First-principles data

* tetragonal YAgCr₂O₈ (I4̄): HSE06 calculated smallest direct band-gap energy E_g,dir 2.67 eV
* orthorhombic CsReO₄: HSE06 calculated smallest direct band-gap energy E_g,dir 5.99 eV, calculated E_g (with SOC) 5.98 eV
* orthorhombic CsPS₂F₂ (Amm2): HSE06 calculated smallest direct band-gap energy E_g,dir 4.75 eV
* Lu2HgS4 (Fd-3m): HSE06 calculated smallest direct band-gap energy E_g,dir 1.22 eV
* LaRhSeO6 (P312): HSE06 calculated smallest direct band-gap energy E_g,dir 3.68 eV
* trigonal BaAg₂S₂ (P3̄m1): HSE06 calculated smallest direct band-gap energy E_g,dir 1.96 eV
* tetragonal KVWO₆ (P4₁): HSE06 calculated smallest direct band-gap energy E_g,dir 3.96 eV
* orthorhombic NaBiBr₂F₂ (Pmma): PBE+D3 calculated smallest direct band-gap energy E_g,dir 2.76 eV